formula & functional & remark & binding energy to the surface (negative if bound) [eV] & reaction energy of formation from gaseous CH$_{4}$ and gaseous H$_{2}$ [eV] \\
\hline
cyclo[CH2CH2CH2CH2CHCH] adsorbed on Si-terminated Mo5Si3(110) & RPBE//rev-vdW-DF2 & the same calculation in rev-vdW-DF2 missed its lab check & -0.33 & 5.70 \\